DFT results

1. Ca₆As₃O₂ [I4/mmm, No. 139], neutral missing As atom (8-fold site), 33-atom simulation cell: r2SCAN electronic density of states near the Fermi level (within about 0.4 eV) 0.080 states/eV per atom